DFT results

TiAl3 (P63/mmc) by DFT (r2SCAN) -> mean density of states in a window of roughly ±0.4 eV centred on E<sub>F</sub> 0.505 states/eV per atom